Calculated properties

TaTi₃C₂Al₂ in Pmm2 by PBEsol -> mean density of states in a window of roughly ±0.2 eV centred on EF 0.795 states/eV per atom
Ag₇Cu in R3̄m, biaxially strained by -1% in the (0001) plane by PET-OMat-S (machine-learned potential) -> cell volume per atom 17.0 Å3/atom